According to r2SCAN+rVV10 with HSE06 band edges, a PrCd(110) (Pm-3m)/AlSb(110) (F-43m) stack (remark: this method failed a lab check: a barrier's change between two metals on one substrate; 4f levels left out) has an n-type Schottky barrier of 0.782 eV and a p-type Schottky barrier of 0.772 eV.

According to r2SCAN+rVV10, an OsSi(100) (P2₁3)/AgScO₂(01-12) (R-3m) stack has a W_sep of 1.94 J m-2, a shortest interatomic distance across the interface of 1.75 Å and a dipole-induced potential shift at the interface of 0.933 eV.

According to DFT (r2SCAN), orthorhombic Ca₃AlAs₃ in Pnma, No. 62 has a theoretical density of 3.59 g/cm3, an energy above the lowest-energy combination of other phases of -30 meV atom⁻¹ and an E_coh of 3.90 eV per atom.

At the r2SCAN+rVV10 with HSE06 band edges level, R-3m Ba2PCl(10-14) on P42/mnm SnO2(100) shows a valence band offset Ev(film) − Ev(substrate) of 2.67 eV and a conduction band offset Ec(film) − Ec(substrate) of 1.64 eV.

According to r2SCAN+rVV10, a MgB₄(001) (Pnma)/MoSe₂(0001) (P6₃/mmc) stack, fit 2 has a W_sep of 0.545 J m-2, a shortest interatomic distance across the interface of 2.78 Å and a dipole-induced potential shift at the interface of -0.807 eV.

At the r2SCAN+rVV10 level, a Bi₄O₇(100) (P-1)/MgBr₂(0001) (P-3m1) stack, fit 2 shows a W_sep of 0.172 J m-2, a shortest interatomic distance across the interface of 3.16 Å and a dipole-induced potential shift at the interface of -0.102 eV.

At the r2SCAN+rVV10 with HSE06 band edges level, K₂S₃(010) (Cmc2₁) deposited on BiVO₄(010) (C2/c) shows a valence band offset Ev(film) − Ev(substrate) of 1.57 eV and a conduction band offset Ec(film) − Ec(substrate) of 0.797 eV.

According to r2SCAN+rVV10, a ZnCl₂(010) (Pna2₁)/BaSnO₃(110) (Pm-3m) stack has a W_sep of 1.14 J m-2, a shortest interatomic distance across the interface of 1.87 Å and a dipole-induced potential shift at the interface of 1.01 eV.

According to r2SCAN+rVV10, TiAl(101) on YAlO3(100) (orthorhombic perovskite structure) has an equilibrium interfacial distance d0 of 1.71 Å.

According to r2SCAN+rVV10, an Ir(110) (Fm-3m)/PtGe₂(010) (Pnnm) stack has a W_sep of 3.60 J m-2, a shortest interatomic distance across the interface of 2.41 Å and a contact potential difference Φ(film) − Φ(substrate) of 0.439 eV.

At the r2SCAN+rVV10 level, a KZnF₃(110) (Pm-3m)/RbLuS₂(10-14) (R-3m) stack shows a W_sep of 0.671 J m-2, a shortest interatomic distance across the interface of 2.16 Å and a dipole-induced potential shift at the interface of -0.125 eV.

At the r2SCAN+rVV10 with HSE06 band edges level, HfO₂(210) (Pca2₁) deposited on Nb₂O₅(100) (C2/c) shows a valence band offset Ev(film) − Ev(substrate) of 0.688 eV and a conduction band offset Ec(film) − Ec(substrate) of 2.62 eV.

At the r2SCAN+rVV10 level, a VN(100) (Fm-3m)/PtTe₂(0001) (P-3m1) stack shows a W_sep of 0.715 J m-2, a shortest interatomic distance across the interface of 2.87 Å and a contact potential difference Φ(film) − Φ(substrate) of -0.800 eV.

According to r2SCAN+rVV10, a TiN(100) (Fm-3m)/BiOF(001) (P4/nmm) stack (remark: this method failed a lab check: work of separation) has a W_sep of 0.788 J m-2.

According to a dielectric-dependent hybrid with spin–orbit coupling, the β-(AlₓGa₁₋ₓ)₂O₃ (x = 0.375)/β-Ga₂O₃ interface, (−201) orientation, at the in-plane lattice constant of β-Al₀.₇₅Ga₁.₂₅O₃ (remark: this method failed a lab check: barrier for holes) has a valence band offset Ev(first layer) − Ev(second layer) of -0.139 eV.

At the r2SCAN+rVV10 level, F-43m ZnTe(110) on Pn-3m Cu2O(110), fit 2 shows a W_sep of 0.788 J m-2, a shortest interatomic distance across the interface of 1.95 Å and a dipole-induced potential shift at the interface of -0.0306 eV.